First-principles data

[r²SCAN+rVV10] BiTeCl on WSe2 (remark: unreliable, as it has next to no gap): binding energy per unit area = 12.39 meV/Å^2, interlayer distance d = 3.401 Å, interfacial dipole step ΔV = 0.052 eV
[r²SCAN+rVV10 with HSE06 band edges] GaAs(100)/Cu₂ZnGeSe₄(001): VBO (GaAs − Cu₂ZnGeSe₄) = 0.83 eV, CBO (GaAs − Cu₂ZnGeSe₄) = 1.34 eV
[r²SCAN+rVV10 with HSE06 band edges] Pb(111) on a ZnO(10−10) (wurtzite structure) substrate: electron injection barrier = 0.00 eV
[r²SCAN+rVV10] PtO₂(100) deposited on SrMg₂Bi₂(10-11): ideal work of separation (W_sep) = 3.47 J/m2, minimum distance across the interface d_min = 1.95 Å, interface dipole barrier = 3.70 eV